DFT results

r2SCAN meta-GGA run on rutile SnO2 (space group P42/mnm, #136), vacancy-assisted diffusion of substitutional Nb on Sn sites, path: the lowest for long-range travel along one line, charge -3 (remark: not checked against measurements) finished: activation energy for migration under hydrostatic strain, volume change -1.5% = 3.850 eV, activation energy for migration under hydrostatic strain, volume change +1.5% = 3.833 eV, hopping barrier for (001) biaxial strain of -2% = 3.818 eV, hopping barrier for (001) biaxial strain of +2% = 3.679 eV, minimum hopping barrier among orientations at ε = -1% under uniaxial stress σ ∥ [100] = 3.752 eV, minimum hopping barrier among orientations at ε = +1% under uniaxial stress σ ∥ [100] = 3.746 eV
r2SCAN meta-GGA run on β-SiC, interstitial K (K_i) diffusion, path: the lowest for long-range travel, charge +1 (remark: a change of spin could lower the barrier; not checked against measurements) finished: activation energy for migration under hydrostatic strain, volume change -1.5% = 1.639 eV, activation energy for migration under hydrostatic strain, volume change +1.5% = 1.506 eV, migration energy at -2% biaxial strain in the (001) plane for the most favorable orientation = 1.618 eV, migration energy at +2% biaxial strain in the (001) plane for the most favorable orientation = 1.427 eV, minimum hopping barrier among orientations at ε = -1% under uniaxial stress σ ∥ [110] = 1.663 eV, minimum hopping barrier among orientations at ε = +1% under uniaxial stress σ ∥ [110] = 1.627 eV